BeZnGe2Sb4 (No. 82)
functional: GGA-PBEsol
remark: without LO-TO splitting
highest optical phonon frequency at Γ: 477 1/cm

Zr2MoAu (Fm-3m), +3% biaxial strain in the (001) plane
functional: EAM (force field)
remark: without LO-TO splitting
highest optical phonon frequency at Γ: 188 1/cm

PNO2F6 (No. 65)
functional: SevenNet-0+D3(BJ) (machine-learned potential)
remark: without LO-TO splitting
highest optical phonon frequency at Γ: 2477 1/cm

Cu2ZnGeTe4 (No. 121), under uniaxial strain of +1.5% in the [100] direction, other dimensions fixed
functional: r²SCAN
remark: without LO-TO splitting
highest optical phonon frequency at Γ: 218 1/cm